Calculated properties

We ran Boltzmann equation in the hybrid HSE06 on MgSnVO3F3 [No. 14] (remark: without scattering by spins) and found that its ratio of the largest to the smallest principal lattice thermal conductivity at 300 K calculated with the HSE06 hybrid functional is 1.6, its κ_L along the lowest-κ_L direction (HSE06, 300 K) is 7.34 W m-1 K-1 and its average lattice thermal conductivity at 300 K from the Boltzmann transport equation (HSE06) is 9.47 W m-1 K-1.